Simulation summary

| formula | space group | case | functional | atomic volume [A^3/atom] |
|---|---|---|---|---|
| tetragonal CdFeF4 | I4_1/a | - | r2SCAN+U | 12.5 |
| triclinic Li2VIO7 | P-1 | - | r2SCAN+U | 10.8 |
| CrMoCl6 | P-62m | - | r2SCAN+U | 26.8 |
| zinc-blende MgSe | - | - | r2SCAN+rVV10 | 26.1 |
| monoclinic Pt2Al | C2/m | - | DFT (PBE) | 15.1 |
| monoclinic CsLiCd3O4 | Pm | NSP calculation | r2SCAN meta-GGA | 16.5 |
| monoclinic PrMn2As3O12 | P2 | - | r2SCAN meta-GGA | 11.4 |
| Mn2AgAsSe | Cm | - | r2SCAN+rVV10 | 21.6 |
| TlAgHgTe2 | Pnma | no spin | r2SCAN+rVV10 | 31.1 |
| tetragonal Pt2ThSe4 | I4_1/a | - | r2SCAN+rVV10 | 22.9 |
| tetragonal LaNi2Zn2 | I4/mmm | - | DFT-LDA | 16.1 |
| NaTl-type KTl | - | - | r2SCAN meta-GGA | 33.0 |
| Cs4KLiGa2F12 | R-3m | - | r2SCAN meta-GGA | 17.6 |
| orthorhombic ZrMoZn | Imma | - | r2SCAN meta-GGA | 17.4 |
| Cs2Se | P4/nmm | - | r2SCAN+rVV10 | 43.9 |
| orthorhombic NaGdTi2O6 | Pmn2_1 | - | r2SCAN meta-GGA | 11.1 |